DFT results

At the r2SCAN level, an In atom (neighbours O at 2.06, 2.10, 2.15 and 2.16 Å; nearest metal Zn at 2.91 Å; 1.86 Å from the defect) at an O vacancy holding one H (charge 0; as H on metal; the missing O was bonded to 1 In and 2 Zn; nearest metals Zn at 1.8 Å, In at 1.9 Å, Zn at 2.1 Å, Zn at 2.5 Å and Zn at 3.2 Å) in amorphous InGaZnO4 of low density (5.24 g/cm³) (remark: not checked against measurements; a learned potential made the glass; this method's Ga and In couplings were 30 to 70% too small in two measured radicals; the isotropic part lacks core polarization; this form is never the stable one in HSE06) shows an isotropic part of the ¹¹⁵In hyperfine tensor of 944 MHz, a principal value of A(¹¹⁵In) with the smallest magnitude of 892 MHz, a ¹¹⁵In hyperfine coupling tensor principal component (intermediate in magnitude) of 904 MHz and a largest-magnitude eigenvalue of the In-115 hyperfine matrix of 1036 MHz.